First-principles data

When Ti–O bond rupture upon HF$_2$⁻ attack on the Ti-silicate model compound Ti(OH)$_3$-OSi(OH)$_3$ in aqueous media (extra explicit H2O: 3, etchant: 1 mol/L, path: alternative to lowest found, mechanism: metal binds incoming group first) is calculated with ωB97M-V/C-PCM//B3LYP-D4 (remark: this method missed its lab check; the metal has fewer neighbors than in many solids, so may react far more easily than its film; the metal may hold too few waters; ωB97M-V's barriers on metals are below measured ones; forms with a further bridge, which can be much lower, were left out), the ΔG‡ at 25 °C (maximum rise in G from the reactants or any prior minimum) is 68.1 kJ/mol.
When the band of the Si-O stretch of OH bonded to Si (mixed with the motion of the slab's own bonds; the 2nd highest in wavenumber of 3 such; one mode per cell) at the reacting site after the step O-H* + Si(nPr)(OMe)3 → O-Si(nPr)(OMe)2* + MeOH on alpha-cristobalite SiO$_2$ (101) surface carrying 4.9 × 10¹⁴ single silanols/cm² (cell area 1.6 nm²) is calculated with r²SCAN+rVV10 (remark: not checked against measurements; the product may have lower forms), the surface-normal component of the infrared intensity per cell is 150 km/mol.
We ran harmonic transition-state theory on r²SCAN+rVV10//rev-vdW-DF2 on the elementary step *PH$_2$ → *PH + *H on the Ni/Si-terminated (010) facet of NiSi in the cell setting with b < a < c (remark: the same calculation in rev-vdW-DF2 missed its lab check on barriers) and found that its log10 k$_f$(200 °C) in s⁻¹ is 12.8, its log10 k$_f$(300 °C) in s⁻¹ is 12.8, its log10 k$_f$(400 °C) in s⁻¹ is 12.8 and its log10 of the reverse rate constant in s⁻¹ at 300 °C, per site at unit coverages is 5.5.
We ran ωB97M-V/SMD//B3LYP-D4 on the intermediate in the aqueous cleavage of the Si-C bond of Si(OH)F2-CH3 (a cluster model of a low-k organosilicate) by F⁻ (3 further explicit waters, etchant at 1 mol/L, associative path; at this point: adduct) and found that its WBI of the Si–C bond to the leaving group is 0.78, its IAO charge on the central Si atom is 1.90 e and its IAO partial charge of the leaving carbon atom is -0.93 e.
We ran r²SCAN+rVV10 on polar orthorhombic (Pca21) Hf0.5Zr0.5O2 with Si on 3.12% of the cation sites and uncompensated vacancies on 3.12% of the O sites (stress-free, one quasi-random Zr16Hf15SiO62 cell) and found that its average Bader charge per Si atom is 0.84 e, its average Bader charge per Hf atom is 2.71 e, its average Bader charge per Zr atom is 2.67 e and its average Bader charge per O atom is -1.36 e.
We ran rev-vdW-DF2 on CH$_4$* → CH$_3$* + H* on Ni(111) (remark: this method missed its lab check) and found that its forward barrier E$_a$,fwd, referenced to the adsorbed reactant is 0.78 eV and its transition-state energy referenced to the vapour-phase reactant is 0.65 eV.
When an F atom (bonded to Si of the surface; one of 2 alike) of reacted F2 (split into 2 × F (on Si)) on bare CoSi2(111), ending in a Si-Co-Si trilayer (coverage 0.91 per nm²) is calculated with r²SCAN ΔSCF on r²SCAN+rVV10 geometries (remark: not checked against measurements; other products may be lower), the F 1s binding energy shift relative to F bonded to F in gas-phase F$_2$, after adding the work function of the adsorbate-free surface is -6.67 eV, the initial-state part of the F 1s XPS chemical shift relative to fluorine bonded to one neighboring fluorine in F$_2$ vapor (work function of the surface before adsorption added) is -2.71 eV and the final-state term of the F 1s CLS (ref. F bound to F in gas-phase F$_2$, adsorbate-free surface WF added) is -3.96 eV.
When the reaction Si-O + HF → Si-F + H-O of one molecule with one Si-O bond in hydrogen-free silicon oxycarbide glass with 9 atomic percent carbon (simulated as Si$_{42}$C$_{10}$O$_{64}$) (a single 1.7 Å bond, picked for its low TS energy, between the attacked Si (bound to 3 O, 1 C) and the leaving O (bound to 2 Si, bond angle 125°)) is calculated with PBE0-D3(BJ) on r²SCAN+rVV10 geometries (remark: the same calculation in r2SCAN+rVV10 missed its lab check on reaction energies; the glass is a bond-switching model), the Δ$_r$E relative to the infinitely separated molecule and glass, negative if exoergic is -1.85 eV.
We ran rev-vdW-DF2 on Al(Me-amd)I* → Al(Me-amd)* + I* on the Al/Co-terminated CoAl(110) surface (Me-amd: N,N'-dimethylacetamidinate) and found that its Al-I bond length in the transition state (breaking bond) is 4.53 Å, its modulus of the imaginary harmonic frequency of the transition structure on a rigid slab is 30 1/cm, its net adsorbate charge at the transition state from Bader analysis is 0.60 e and its change in forward activation energy on including zero-point energy is 0.00 eV.
We ran RPBE//rev-vdW-DF2 on MoCl$_3$ on a tetragonal MoSi$_2$(110) surface terminated by both Mo and Si atoms (remark: the same calculation in rev-vdW-DF2 missed its lab check on binding energies) and found that its harmonic free energy of adsorption at 10 Pa and 200 °C is -1.67 eV, its harmonic free energy of adsorption at 10 Pa and 300 °C is -1.38 eV and its harmonic free energy of adsorption at 10 Pa and 400 °C is -1.10 eV.
When a regular Si–Si linkage near the (001) Si/SiO$_2$ interface (model #2) (1.9 Å into the Si from interface 1, total charge 0, reaction: Si-Si + H2 → Si-H + H-Si) is calculated with r²SCAN+rVV10 (remark: one path at one site in one model; not checked against measurements), the formation energy of the initial state from the neutral site and gas-phase H$_2$ is 0.00 eV, the energy of the transition state with respect to the neutral site plus free H$_2$ is 1.83 eV and the final-state energy, E$_{FS}$, with the bare neutral site and H$_2$ in the gas phase as the energy zero is -0.03 eV.
When Nb on In's site in zinc-blende InAs (space group F-43m) is calculated with r²SCAN+rVV10, the r$_{min}$(Nb–As), charge state q = +2 is 2.49 Å, the Nb displacement from the ideal lattice site, charge state +2 is 0.08 Å, the r$_{min}$(Nb–As), charge state q = +1 is 2.53 Å, the Nb displacement from the ideal lattice site, charge state +1 is 0.07 Å, the r$_{min}$(Nb–As), charge state q = 0 is 2.56 Å and the Nb displacement from the ideal lattice site, charge state 0 is 0.07 Å.
We ran rev-vdW-DF2 on the band of the rock of SiH3 bonded to Ge (4 modes per cell) at the reacting site after the step Si2H6(g) → SiH3* + SiH3* (at two bonded surface atoms (bare Ge and bare Ge)) on Si(110) covered with hydrogen except at the reacting site (cell area 1.3 nm²) (remark: not checked against measurements; the product may have lower forms) and found that its surface-normal component of the infrared intensity per cell is 2.1 km/mol.
When Cl_O in amorphous In-Ga-Zn-O (In:Ga:Zn = 1:2:1) (first shell of the O site before the defect is introduced: Ga at 1.85 Å, Zn at 1.94 Å, In at 2.27 Å) is calculated with r2SCAN (remark: a learned potential made the glass; not checked against measurements; one site in one model; in a larger cell the conduction band may take its electrons), the (+/-) defect level below the bottom of the conduction band is -0.88 eV.
We ran DD-r²SCAN on a fluorine interstitial defect in bixbyite In$_2$O$_3$ (space group Ia$\bar{3}$, No. 206) (most stable geometry for each charge state) (remark: not checked against measurements) and found that its relaxation volume in charge state 0 is 7.9 Å³.
We ran HSE06 on r²SCAN geometries on an O atom (bonded to 1 Ga and 2 Zn; 3.04 Å from the defect) at interstitial H (charge +1; as a hydroxyl; nearest metals Zn at 2.2 Å, Zn at 2.4 Å, Ga at 2.4 Å, Zn at 2.5 Å and Zn at 2.5 Å) in amorphous 1:3:2 indium-gallium-zinc oxide (remark: such values missed their lab check; a learned potential made the glass) and found that its electric quadrupole coupling constant C_Q of the O-17 nucleus is 5.70 MHz.